DFT results

Calculations on the point defect Ti_{Zr} (13-fold site) in Fe₂Zr₃Si₄ (space group No. 12) (substitution level 1/9) with r2SCAN+rVV10 yield a ΔE_sub of 0.4 eV. Calculations on the point defect Mg_{Mn} in θ-MnN (space group No. 139) (substitution level 1/16) with HSE06 yield a ΔE_sub of -1.0 eV. With MACE-MPA-0 (machine-learned potential), we obtain for the point defect Na_{Ca} in CaHfPd₆ (space group No. 123) (substitution level 1/4) a ΔE_sub of 1.9 eV. With r2SCAN+rVV10, we obtain for the point defect Ge_{Al} (site 2 of 2) in In₄Al₂NP₅ (space group No. 6) (substitution level 1/4) a ΔE_sub of 1.8 eV. Calculations on the point defect In_{Pd} in La₂Pd₂O₅ (space group No. 84) (substitution level 1/8) with PBEsol yield a ΔE_sub of 0.0 eV. With OFR2, we obtain for B substituting for C in Mg2Ti4CN (space group P-3m1) (1 in 4) (remark: doubtful: it includes the strain energy of another functional's geometry) a ΔE_sub of 1.5 eV. With PET-OMat-S (machine-learned potential), we obtain for the point defect Sb_{Te} (site 1 of 6) in ordered Sn₀.₃₇₅Ge₀.₆₂₅Se₀.₂₅Te₀.₇₅ (space group No. 8) (substitution level 1/18) a ΔE_sub of 0.7 eV. With PBEsol, we obtain for the point defect Cu_{Si} in ringwoodite (Mg₂SiO₄) (substitution level 1/8) a ΔE_sub of 9.8 eV. Calculations on the point defect Zn_{Si} in NpPd₂Si₂ (space group No. 139) (substitution level 1/10) with LDA (remark: not the ground state; doubtful: it includes the strain energy of another functional's geometry) yield a ΔE_sub of 1.2 eV. Calculations on Nb substituting for V in A15 V3Pt (space group Pm-3n) (1 in 24) with PBEsol yield a ΔE_sub of 0.3 eV. With r2SCAN, we obtain for the point defect W_{Nb} in LiNbO₂ (space group No. 194) (substitution level 1/8) (remark: doubtful) a ΔE_sub of 3.6 eV. Calculations on Zr substituting for Ba in tetragonal BaO2 (space group I4/mmm) (1 in 16) with WC (remark: doubtful: it includes the strain energy of another functional's geometry) yield a ΔE_sub of -1.7 eV. Calculations on the point defect Ta_{Hf} (15-fold site) in Hf₂Ni₁₂P₇ (space group No. 174) (substitution level 1/4) with r2SCAN yield a ΔE_sub of 1.6 eV. Calculations on the point defect Zn_{Al} (next to 6 Al, 3 Ta and 3 Zr) in Zr₃Ta₃Al₂C₄ (space group No. 156) (substitution level 1/6) with HSE06 yield a ΔE_sub of 0.8 eV. With PBEsol, we obtain for Mn substituting for Fe in FePt2Zn (space group P4/mmm) (1 in 8) a ΔE_sub of -0.1 eV. Calculations on Bi substituting for Se (site 2 of 2) in Pb3SSeTe (space group P3m1) (1 in 6) with PBEsol (remark: doubtful) yield a ΔE_sub of 1.9 eV.